Q: What does HSE06 give for Ba2SiSe3S2 (space group Cm) (remark: doubtful: it includes the strain energy of another functional's geometry)?
A: The Ba2SiSe5–Ba2SiS5 mixing energy (Cm endmembers as reference) is 16.73 meV atom⁻¹.